According to r²SCAN, the (0001) surface of D019 WCo3 (P63/mmc) has a work function of 5.04 eV.